{"compound": "SnSrSe₂", "space_group": "#14", "system": "Sb substituting for Se", "method": "the study of a defect (r²SCAN+rVV10, against HSE06's band edges)", "formation energy of the defect with the Fermi level at mid-gap, under growth conditions that favour it [eV]": 0.92}
{"compound": "zinc-blende ZnS", "space_group": "#216", "system": "interstitial H", "method": "the study of a defect (r²SCAN, against HSE06's band edges)", "formation energy of the defect with the Fermi level at mid-gap, under growth conditions that favour it [eV]": 2.12}
{"compound": "Ba2IrNbO6", "space_group": "P63/mmc", "system": "K on Ba's site", "method": "the study of a defect (r²SCAN, against HSE06's band edges)", "formation energy of the defect with the Fermi level at mid-gap, under growth conditions that favour it [eV]": -0.75}
{"compound": "Cu2ZnSiTe4", "space_group": "I-4", "system": "interstitial H", "method": "the study of a defect (r²SCAN, against HSE06's band edges)", "formation energy of the defect with the Fermi level at mid-gap, under growth conditions that favour it [eV]": 1.60}
{"compound": "Mg2SiO4", "space_group": "Fd-3m", "system": "interstitial Ag", "method": "the study of a defect (r²SCAN, against HSE06's band edges)", "formation energy of the defect with the Fermi level at mid-gap, under growth conditions that favour it [eV]": 8.46, "silver interstitial defect formation energy relative to the pure element, with the Fermi level at midgap [eV]": 8.46}
{"compound": "orthorhombic CaTiO3", "space_group": "Pnma", "system": "interstitial H", "method": "the study of a defect (r²SCAN, against HSE06's band edges)", "formation energy of the defect with the Fermi level at mid-gap, under growth conditions that favour it [eV]": 0.21}
{"compound": "CuLi₅S₃", "space_group": "#119", "system": "Ni substituting for Cu", "method": "the study of a defect (r²SCAN, against HSE06's band edges)", "formation energy of the defect with the Fermi level at mid-gap, under growth conditions that favour it [eV]": 0.96}
{"compound": "Be₃ZnTe₄", "space_group": "#31", "system": "Sb substituting for Te", "method": "the study of a defect (r²SCAN, against HSE06's band edges, with one trapped carrier's self-interaction removed)", "formation energy of the defect with the Fermi level at mid-gap, under growth conditions that favour it [eV]": 0.26}
{"compound": "GeSiSb2As2", "space_group": "Pbam", "system": "interstitial H", "method": "the study of a defect (r²SCAN+rVV10, against HSE06's band edges)", "formation energy of the defect with the Fermi level at mid-gap, under growth conditions that favour it [eV]": 1.55}
{"compound": "AlBeHgCuTe₄", "space_group": "#82", "system": "interstitial H", "method": "the study of a defect (r²SCAN, against HSE06's band edges)", "formation energy of the defect with the Fermi level at mid-gap, under growth conditions that favour it [eV]": 1.75}
{"compound": "AlSi₂C₂N", "space_group": "#186", "system": "interstitial Cu", "method": "the study of a defect (r²SCAN, against HSE06's band edges, with one trapped carrier's self-interaction removed)", "formation energy of the defect with the Fermi level at mid-gap, under growth conditions that favour it [eV]": 4.71, "copper interstitial defect formation energy relative to the pure element, with the Fermi level at midgap [eV]": 4.71}
{"compound": "Sr₃Sb₂O₆", "space_group": "#148", "system": "Ag substituting for Sr", "method": "the study of a defect (r²SCAN, against HSE06's band edges)", "formation energy of the defect with the Fermi level at mid-gap, under growth conditions that favour it [eV]": 2.70}